Computed values

Task: estimate the PBEsol+SOC result for rocksalt AmP(0 0 1) surface (11.3 Å thick film).
Answer: WF 3.65 eV